{"formula": "Sr4Mn3O8Cl2", "sg": "I4/mmm, no. 139", "xc": "r2SCAN+U", "shortest Mn–O bond length [angstrom]": 1.92, "shortest Sr–O bond length [angstrom]": 2.52, "shortest Sr–Cl bond length [angstrom]": 2.98}
{"formula": "Ca3MoN4", "sg": "Pmn21, no. 31", "case": "300 K", "xc": "DFT (r2SCAN)", "κ_L ∥ a (within one 100 nm grain) [W m-1 K-1]": 6.1, "lattice thermal conductivity along the b axis within a single 100 nm grain [W m-1 K-1]": 4.2, "κ_L ∥ c (within one 100 nm grain) [W m-1 K-1]": 8.6}